Computed values

crystal & system & method & remark & energy relative to 0.667 anatase TiO2 + 0.333 rutile SnO2 [meV per formula unit] \\
\hline
anatase TiO$_2$/SnO$_2$ (100) superlattice & alternating 2 and 1 cation planes, zero stress & r²SCAN+rVV10 & not checked against measurements & 184.3 \\